When Ga4Se3S (Cm) (Cm order with 50% unlike pairs) is calculated with TM (remark: doubtful: it includes the strain energy of another functional's geometry), the configurational energy relative to the ordered Cm structure containing 39% unlike pairs is -1.510 meV per atom.